Q: What does PBE give for the (10-10) surface of ZrSiC2 (P63mc) (11.7 Å film) (remark: doubtful: the cells may differ in a second way, such as a distortion that only some of them made, so their differences needn't come from the stated change)?
A: The work function is 4.13 eV.

Task: estimate the LDA result for Al₃In (I4/mmm, tetragonal).
Answer: volume 18.1 Å³ per atom